Calculations on ZnNi3Sr2As4 (#115) with DFT (r2SCAN) yield a Sr-site Vzz of -1.41 ×10²¹ V/m², an electric field gradient asymmetry η at the strontium nucleus of 0.95, a Sr quadrupolar coupling constant CQ (absolute value) of 10.4 MHz, a highest-frequency Sr NQR line of 1.60 MHz, a Zn-site Vzz of -0.07 ×10²¹ V/m² and an electric field gradient asymmetry η at the zinc nucleus of 0.00.
With r2SCAN+rVV10, we obtain for Na3Tl3MgI8 (R-3m) a Na-site Vzz of 0.162 ×10²¹ V/m², an electric field gradient asymmetry η at the sodium nucleus of 0.41, a Na quadrupolar coupling constant CQ (absolute value) of 0.408 MHz, a highest-frequency Na NQR line of 0.210 MHz, a Tl-site Vzz of -5.54 ×10²¹ V/m² and an electric field gradient asymmetry η at the thallium nucleus of 0.60.
Calculations on ZnRh9W2 (#123) with DFT (r2SCAN) yield a W-site Vzz of 0.81 ×10²¹ V/m², an electric field gradient asymmetry η at the tungsten nucleus of 0.00, a Zn-site Vzz of 1.64 ×10²¹ V/m², an electric field gradient asymmetry η at the zinc nucleus of 0.00, a Zn quadrupolar coupling constant CQ (absolute value) of 4.84 MHz and a highest-frequency Zn NQR line of 1.45 MHz.
Calculations on La2Rh4PdAs3 (P-4m2) with DFT (r2SCAN) yield a La-site Vzz of 3.27 ×10²¹ V/m², an electric field gradient asymmetry η at the lanthanum nucleus of 0.29, a La quadrupolar coupling constant CQ (absolute value) of 16.3 MHz and a highest-frequency La NQR line of 3.46 MHz.
With r2SCAN+rVV10, we obtain for CuLa2CsSe3S (#63) a Cs-site Vzz of -4.10 ×10²¹ V/m², an electric field gradient asymmetry η at the cesium nucleus of 0.76, a Cs quadrupolar coupling constant CQ (absolute value) of 0.340 MHz, a highest-frequency Cs NQR line of 0.068 MHz, a La-site Vzz of -1.73 ×10²¹ V/m² and an electric field gradient asymmetry η at the lanthanum nucleus of 0.86.
Calculations on Ir2Mg2Ge (#15) with DFT (r2SCAN) yield a Mg-site Vzz of 1.99 ×10²¹ V/m², an electric field gradient asymmetry η at the magnesium nucleus of 0.75, a Mg quadrupolar coupling constant CQ (absolute value) of 9.57 MHz, a highest-frequency Mg NQR line of 2.64 MHz, a Ge-site Vzz of -16.2 ×10²¹ V/m² and an electric field gradient asymmetry η at the germanium nucleus of 0.49.
With DFT (r2SCAN), we obtain for Mn2CrB4 (#71) a Cr-site Vzz of -2.29 ×10²¹ V/m², an electric field gradient asymmetry η at the chromium nucleus of 0.69, a Cr quadrupolar coupling constant CQ (absolute value) of 8.31 MHz, a highest-frequency Cr NQR line of 4.47 MHz, a Mn-site Vzz of -0.65 ×10²¹ V/m² and an electric field gradient asymmetry η at the manganese nucleus of 0.40.
With DFT (r2SCAN), we obtain for Ag3Au8Al2 (P2/m) an Al-site Vzz of 1.55 ×10²¹ V/m², an electric field gradient asymmetry η at the aluminum nucleus of 0.10, an Al quadrupolar coupling constant CQ (absolute value) of 5.49 MHz and a highest-frequency Al NQR line of 1.64 MHz.
Calculations on Rh2ScGe2 (#139) with DFT (r2SCAN) yield a Ge-site Vzz of 1.86 ×10²¹ V/m², an electric field gradient asymmetry η at the germanium nucleus of 0.00, a Ge quadrupolar coupling constant CQ (absolute value) of 8.81 MHz and a highest-frequency Ge NQR line of 1.47 MHz.
With DFT (r2SCAN), we obtain for SnHf2B (#166) a B-site Vzz of 0.08 ×10²¹ V/m², an electric field gradient asymmetry η at the boron nucleus of 0.00, a B quadrupolar coupling constant CQ (absolute value) of 0.078 MHz and a highest-frequency B NQR line of 0.039 MHz.
Calculations on K3O3N (#108) with DFT (r2SCAN) yield a N-site Vzz of -11.0 ×10²¹ V/m², an electric field gradient asymmetry η at the nitrogen nucleus of 0.21, a N quadrupolar coupling constant CQ (absolute value) of 5.45 MHz and a highest-frequency N NQR line of 4.37 MHz.
Calculations on C24H16F4N2O4 (#2) with r2SCAN+rVV10 yield a N-site Vzz of -7.64 ×10²¹ V/m², an electric field gradient asymmetry η at the nitrogen nucleus of 0.22, a N quadrupolar coupling constant CQ (absolute value) of 3.78 MHz and a highest-frequency N NQR line of 3.04 MHz.